alpha-cristobalite SiO₂ (101) surface carrying 4.9 × 10¹⁴ single silanols/cm², band of the O-H stretch of hydrogen-bonded OH bonded to Si (one mode per cell) at the reacting site before the step O-Hf(OMe)3* → O-HfH(OMe)2* + H2C=O (earlier: Hf(OMe)4 monomer binds at O-H and loses OMe as MeOH), slab model with a cell area of 1.6 nm² by r2SCAN+rVV10 (remark: such values missed their lab check in r2SCAN+rVV10) → ω_harm 3384 cm-1, harmonic band position after H → D exchange 2473 cm-1